{"formula": "beta-Ga2O3", "sg": "C2/m", "case": "C on O's site next to Fe on Ga's site, charge +3, spin 2, on the Ga site with 6 O at a mean 2.00 Å and the O site with 3 Ga at a mean 1.87 Å, about Cs symmetry, nucleus: Fe with 3 O at 1.97 to 2.15 Å and 1 C at 2.49 Å, part of the defect and with the most spin", "xc": "DD-PBE0 on HSE06 geometries", "remark": "transition-metal guests' couplings missed their lab check; the orbital term is left out, and may be large", "isotropic ⁵⁷Fe hyperfine coupling constant A_iso [MHz]": -9.54, "axial component T of the ⁵⁷Fe hyperfine tensor (A∥ = a_iso + 2T) [MHz]": 6.10}